According to PBEsol+DMFT at 1200 K with a fixed double counting, paramagnetic, Co7 Ge1 (#229) (double counting: fixed, kelvin: 1200) has a charge gap of the paramagnetic DMFT solution of 0.0 eV, a DMFT mass enhancement of 2.5, a DMFT electronic specific heat coefficient per formula unit of 236.5 mJ/(mol K²), a maximum persistent local magnetic moment along one axis in the paramagnetic state (DMFT) of 1.4 μ_B and a maximum root-mean-square z component of the instantaneous local moment in DMFT of 1.77 μ_B.